DFT results

r²SCAN gives InAlP₂ in the P-4m2 structure with 12.5% Ge occupancy of the In sublattice (1.4×10²¹ cm⁻³) (ordered alloy, neutral dopants in a periodic supercell, undoped r2SCAN lattice parameters, without SOC) (remark: not checked against measurements) a Ge-projected weight of the conduction-band edge of 9.1 % and a conduction band edge spin splitting (minority minus majority) of 0.036 eV.